First-principles data

wurtzite ZnO with 16.7% Be on the cation sublattice, zero pressure, one Zn40Be8O48 SQS | GGA-PBEsol (remark: the same calculation in HSE06 missed its lab check) | computed electronic band gap (counting any defect levels): 1.3 eV
SiMe3(NMe2) adsorbed on β-Si3N4(0001) with 6.0 NH2 and 6.0 NH per nm², coverage 0.67 per nm², intact | r²SCAN+rVV10 | deformation energy of the substrate: 0.01 eV | molecular deformation energy on adsorption: 0.01 eV | interaction energy of adsorbate and substrate frozen in their adsorbed geometries: -0.56 eV | E_ads,nl (nonlocal dispersion part of the adsorption energy): -0.34 eV
gas-phase reaction InF3 + NH3 → InF2(NH2) + HF | ωB97M(2)//PBE0-D3(BJ) (remark: not checked against measurements) | ΔrH(298 K): 24.3 kJ/mol
Ru_Co in CoSi(100) (Co/Si-terminated, site depth 3.0 Å) | rev-vdW-DF2 | vertical position of Ru above the clean surface's outermost atoms: -3.03 Å | Δr(Ru) relative to the lattice site: 0.03 Å | closest ruthenium–silicon contact distance: 2.36 Å | closest ruthenium–cobalt contact distance: 2.70 Å | Bader charge on Ru: -1.00 e | maximum host-atom displacement: 0.09 Å
Pt(111) without adsorbates, one impact of a neutral 6.8 eV Xe atom, impact at 45° to the surface normal on a slab at 0 K, incoming line at perpendicular distances of 0.92 and 1.05 Å from two uppermost Pt atoms, depth positive below the highest host atom and negative above | r²SCAN molecular dynamics (remark: one trajectory, not a mean) | projectile nearest-neighbour distance after 1.3 fs: 4.44 Å | projectile nearest-neighbour distance after 24 fs: 3.91 Å | projectile nearest-neighbour distance after 44.4 fs: 3.50 Å | projectile nearest-neighbour distance after 64.9 fs: 3.17 Å | projectile nearest-neighbour distance after 85.6 fs: 2.82 Å | projectile nearest-neighbour distance after 107.4 fs: 2.27 Å
the reaction Cu(dmap)2* → Cu(dmap)* + dmap* on Al-terminated θ-CuAl2(001) precovered with 5.5 CH3 per nm², 1.83 nm² cell, dmap: 1-dimethylamino-2-propoxide | RPBE//rev-vdW-DF2 (remark: the surface itself rearranges; the layer rearranges into a higher form than its reference, and a lower one may exist; it binds differently on the clean surface) | change in transition-state energy from the clean surface, with both energies relative to the gas: 2.13 eV
Cl on Si sites at the (211) twin boundary in C11b WSi2, substitutional at the most compressed Si site, one solute per 0.85 nm² | r2SCAN meta-GGA (remark: not checked against measurements) | energy change on moving the solute from a substitutional site in bulk WSi2 to the segregation site: -0.78 eV
uncovered (111) face of rhodium, surface Rh atom (bonded to 9 Rh, and to 2 C of the adsorbate; 0.2 Å above the adsorbate-free surface's top heavy atom; one of 2 alike) beside reacted MgCp2 (split into C5H5Mg (on Rh) and C5H5 (on Rh)), adsorbate coverage of 1.01 per nm² | r²SCAN+rVV10 (remark: other products may be lower) | shortest Rh–Rh bond length: 2.68 Å | largest bond length d(Rh–Rh): 2.78 Å | minimum Rh–C bond distance to the adsorbed species: 2.16 Å | d_max(Rh–C_ads): 2.22 Å